crystal, symmetry, case, experiment, theory, remark, result
iridium oxide (IrO2), P42/mnm, under uniaxial strain of -2% in the [110] direction, -, r²SCAN, -, λe-ph 0.163; mean free path of electrons at 300 K 16.24 nm
W, Im-3m, -, electron–phonon coupling constant 0.26 (femtosecond pump-probe reflectivity), r²SCAN, -, λe-ph 0.254; mean free path of electrons at 300 K 19.47 nm
rhenium trioxide (ReO3), P4/mmm, -, -, GGA-PBEsol, -, λe-ph 0.200; mean free path of electrons at 300 K 26.46 nm
ZrNbB4, Immm, -, -, r²SCAN, -, λe-ph 0.391; mean free path of electrons at 300 K 12.64 nm
LaZr3, Pmm2, -, -, GGA-PBEsol, doubtful, λe-ph 1.361; mean free path of electrons at 300 K 1.364 nm
RuIr3, Cmmm, -, -, GGA-PBEsol, -, λe-ph 0.430; mean free path of electrons at 300 K 7.928 nm
palladium (Pd), Fm-3m, -1.6% biaxial strain parallel to (110), -, r²SCAN, -, λe-ph 0.386; mean free path of electrons at 300 K 7.943 nm
beta-niobium monohydride, -, -, -, GGA-PBEsol, -, λe-ph 0.310; mean free path of electrons at 300 K 13.20 nm
SrCaCdGa, F-43m, -, -, r²SCAN, -, λe-ph 0.684; mean free path of electrons at 300 K 5.409 nm
VSi, P213, -, -, GGA-PBEsol, -, λe-ph 0.314; mean free path of electrons at 300 K 5.686 nm
W2Ti, Cmmm, -, -, GGA-PBEsol, -, λe-ph 0.605; mean free path of electrons at 300 K 5.014 nm
VMoGe4, C2/m, -, -, r²SCAN, -, λe-ph 0.234; mean free path of electrons at 300 K 8.072 nm
LaYPdZn, Amm2, -, -, r²SCAN, -, λe-ph 0.817; mean free path of electrons at 300 K 2.029 nm
Pt2Mo-type VNi2, Immm, -, -, GGA-PBEsol, -, λe-ph 0.360; mean free path of electrons at 300 K 5.672 nm
ordered Ba0.5Sr0.5TaO3, P4/mmm, shear strain of +2.4% between the [001] and [110] directions, -, r²SCAN, -, λe-ph 0.237; mean free path of electrons at 300 K 15.41 nm
PdAl, Pm-3m, at the lattice parameters of PdCu, -, GGA-PBEsol, -, λe-ph 0.358; mean free path of electrons at 300 K 18.21 nm
CaMg2La, Fm-3m, -, -, GGA-PBEsol, -, λe-ph 0.435; mean free path of electrons at 300 K 3.923 nm
TiNbSi2, Immm, at the lattice parameters of TiVSi2, -, GGA-PBEsol, doubtful, λe-ph 0.601
Ti2Zr4N3, Cm, -, -, r²SCAN, doubtful, λe-ph 0.385; mean free path of electrons at 300 K 3.148 nm
La2IrPd, Amm2, -, -, r²SCAN, -, λe-ph 0.398; mean free path of electrons at 300 K 6.544 nm
LaYPt2, Amm2, -, -, r²SCAN, -, λe-ph 0.338; mean free path of electrons at 300 K 7.369 nm
vanadium monohydride (VH), Cccm, -, -, GGA-PBEsol, -, λe-ph 0.302; mean free path of electrons at 300 K 9.072 nm
CuAl7, Cmmm, -, -, r²SCAN, -, λe-ph 0.411; mean free path of electrons at 300 K 15.38 nm
Ti2Zn2Sn, Cmmm, on the lattice of Sc2Zn2Sn, -, GGA-PBEsol, -, λe-ph 0.433; mean free path of electrons at 300 K 2.328 nm